Compound, Space group, Theory, Result
Hf27P16, Immm, r²SCAN, saturation magnetic polarisation Js 0.012 T; spin polarization at EF 3 %
portlandite calcium hydroxide, -, r2SCAN+rVV10, electron band mass 0.50 m_e
MnSnGeO6, P4_2nm, r2SCAN+U, DOS effective mass md* of the conduction band 1.9 m_e; Nc at 300 K 6.5e+19 cm^-3; separation between the lowest conduction band and the next one of the same spin 0.00 eV; energy separation to the opposite-spin conduction band minimum 0.97 eV; valence-band hole effective mass 1.6 m_e; hole DOS effective mass 0.98 m_e
Dy2Ni12P7, P-6, r²SCAN, "absorption cross section per particle volume (C_abs/V) for a small sphere immersed in water, 400 to 700 nm 18 μm²/μm³; absorption cross section per particle volume (C_abs/V) for a small sphere immersed in water, 700 to 1350 nm 6.3 μm²/μm³"
C3H9Al3NO14P3, Cc, r²SCAN, r2SCAN band gap before spin-orbit correction 5.49 eV
CsNbOBr4, C2, r2SCAN+rVV10 shifted to the HSE06 gap, photon energy at which the direct absorption coefficient reaches 1 μm⁻¹ 2.88 eV; computed energy difference ΔE (absorption onset minus band gap) 0.02 eV; photon energy at which the direct absorption coefficient reaches 10 μm⁻¹ 2.98 eV; α_direct at λ = 589 nm 0.00 per μm; ideal solar cell efficiency for a 0.5 μm thick absorber with direct absorption only 5.9 %
MgRh2Zn2Ga2, R-3m, r²SCAN, "absorption cross section per particle volume (C_abs/V) for a small sphere immersed in water, 400 to 700 nm 18 μm²/μm³; absorption cross section per particle volume (C_abs/V) for a small sphere immersed in water, 700 to 1350 nm 7.1 μm²/μm³"
C14H15O22S4Sc3, P-1, r2SCAN+rVV10, E_above_hull 128 meV/atom; E_coh 5.14 eV per atom; calculated density 2.18 g/cm^3
La4In3Si, Pmm2, r²SCAN, La-5d N(EF) per eV per La atom 0.67; La-4f N(EF) per eV per La atom 0.052; In-5s N(EF) per eV per In atom 0.010; In-5p N(EF) per eV per In atom 0.27; Si-3p N(EF) per eV per Si atom 0.11
La2PdGa8, P4/mmm, r²SCAN, colour parameter L* 87; a* coordinate in CIELAB color space -2; CIELAB yellow-blue coordinate b* 1; C*ab 2
MgAg5Au4, P-1, r²SCAN, DOS at EF 0.26 per eV per atom
CaLaTiO4, Aem2, r2SCAN+U, largest on-site spin moment (sphere-integrated) 0.63 μB